- the 180° domain wall on (10-10) in wurtzite ZnO, the zigzag inversion boundary IDB*, at +4% biaxial strain across the polar axis: LDA on r2SCAN+rVV10 geometries (remark: not checked against measurements) domain wall formation energy (DWE) 137.1 mJ/m², DW migration barrier (whole wall, one step) 130.0 mJ/m²
- decomposition of adsorbed Co(CO)4 to adsorbed Co(CO)3 and adsorbed CO on Co/Si-terminated CoSi(100): optB88-vdW//rev-vdW-DF2 (remark: the same calculation in rev-vdW-DF2 missed its lab check; it probably has a faster way to split; no saddle was found on the path; a reactant or product has no intact minimum) apparent barrier along the proposed path, referenced to the gas-phase reactant -2.76 eV
- gaseous TiEtCl3, name: trichloro(ethyl)titanium: ωB97M-V//ωB97X-D3(BJ) energy of the optimised cation relative to the vertically ionised molecule -0.78 eV, anion relaxation energy (E_relaxed − E_neutral geometry) -0.51 eV
- amorphous Al2O3 with 7.2 OH per nm², reaction Mo(CO)6 → Mo(CO)5* + CO at a full inhibitor layer of HCOOH (bound by HCOOH + OH* → CHO2* + H2O; 4.5 per nm²), less one molecule per cell,, 1.11 nm² cell, gas at 10 Pa: transition-state theory on rev-vdW-DF2//r2SCAN+rVV10 (remark: not checked against measurements; one patch of a glass that a learned potential made; the slab has a lower form; with estimated vibrations) log10 of net reaction events per site per second at 150 °C, disregarding competing reactions -12.8, log10 of net reaction events per site per second at 250 °C, disregarding competing reactions -10.3, log10 of net reaction events per site per second at 350 °C, disregarding competing reactions -8.6
- α-quartz SiO2, nitrogen-gallium pair (NO–GaSi), charge 0, C1 symmetry, atom: the defect's N, with 1 Si and 1 Ga as neighbours: RPBE at r2SCAN's lattice highest single-atom vibrational wavenumber with all other atoms frozen 741 1/cm
- gaseous IF6, name: iodine hexafluoride: CCSD(T)//ωB97X-D3(BJ) (remark: not checked against measurements) IE_v 10.69 eV, IP_ad 9.93 eV, vertical first electron affinity 4.07 eV, EA (adiabatic) 5.20 eV, VDE (anion) 5.99 eV
- amorphous HfO2 film surface with an areal OH density of 6.7/nm², reaction [C4H9S]* + Hf(MeCp)2Me2 → Me* + [C4H9S]Hf(MeCp)2Me (Hf(MeCp)2Me2 = dimethylbis(methylcyclopentadienyl)hafnium) at a full inhibitor layer of butanethiol (bound by BuSH + OH* → C4H9S* + H2O; 3.3 per nm²), 1.19 nm² supercell, gas pressure 10 Pa: transition-state theory on rev-vdW-DF2//r2SCAN+rVV10 (remark: not checked against measurements; an unconfirmed saddle; one patch of a glass that a learned potential made; with estimated vibrations) Arrhenius E_a of the reaction from the adsorbed state at 250 °C 1.53 eV, log10 of the first-order rate constant for reaction of the adsorbed species, in s⁻¹, at 250 °C -3.9, log10 of the reactive sticking coefficient at 250 °C -16.3
- amorphous InGaZnO4 (a-InGaZnO4), In atom (neighbours O at 2.01, 2.13, 2.25, 2.49 and 2.58 Å; nearest metal Ga at 3.13 Å; 2.06 Å from the defect) with the most spin in its sphere at an O vacancy (charge +1; the missing O was bonded to 3 In and 1 Zn; nearest metals In at 2.1 Å, In at 2.3 Å, In at 2.4 Å, Zn at 2.4 Å and Zn at 3.0 Å): LAK on r2SCAN geometries (remark: not checked against measurements; a learned potential made the glass; it may ionize in a larger cell; the isotropic part lacks core polarization; this form is never the stable one in HSE06) ¹¹⁵In hyperfine tensor average (A_xx + A_yy + A_zz)/3 3215 MHz, weakest principal hyperfine coupling to the indium-115 nucleus 3149 MHz, intermediate-magnitude principal value of the ¹¹⁵In hyperfine tensor 3155 MHz, principal ¹¹⁵In hyperfine coupling constant of greatest magnitude 3341 MHz
- ScAl7N8 [Cm, No. 8], beryllium at the aluminum position (BeAl), alloy with ordered site occupancy, 2a crystallographic site with 4 adjacent nitrogen atoms, 1.91 Å away on average, μ_i set to the energy per atom of each pure element: DFT-HSE06 (remark: not checked against measurements) defect formation energy with E_F halfway between the VBM and CBM 1.99 eV, energetically most favorable charge state, Fermi level halfway between VBM and CBM -1 e, formation energy in the +1 charge state with the Fermi level at the valence band maximum 2.76 eV, formation energy in the 0 charge state with the Fermi level at the valence band maximum 3.31 eV, formation energy in the -1 charge state with the Fermi level at the valence band maximum 4.68 eV
- SnFBr2⁻ formation by electron attachment to gas-phase SnFBr3 with loss of a neutral bromine atom: r2SCAN-D4//ωB97X-D3(BJ) (remark: not checked against measurements) thermochemical reaction threshold ΔE(0 K) -0.98 eV
- BaZrO3 (perovskite, 8 f.u. cell, 1 Ca in place of Ba), stress-free, space group Pm, pseudocubic axes a ≤ b ≤ c, single domain at 0 K and fixed strain: r2SCAN+rVV10 with PBEsol's Born charges and ε∞ (remark: not checked against measurements; the cell is polar, so this may be a frozen ferroelectric's response) ε_r along a between E = −1 and +1 MV/cm 47.0, induced dipole moment per unit volume along a at 1 MV/cm 4.07 μC cm⁻², energy storage density at 1 MV/cm along the a axis 2.04 J/cm³
- gas-phase dissociative electron attachment e⁻ + tBu-amd → CH3C(N)NC(CH3)3⁻ + tBu, parent molecule: the neutral radical of the N,N'-di-tert-butylacetamidinato ligand: PBE0-D3(BJ)//ωB97X-D3(BJ) (remark: not checked against measurements) thermochemical reaction threshold ΔE(0 K) 0.83 eV